At the PBEsol level, Ti2PdSi3 (titanium palladium silicide) in C222 (on the lattice of Ti2GeSi3) shows a N(E) within ~0.4 eV of E_F of 0.741 states/eV per atom.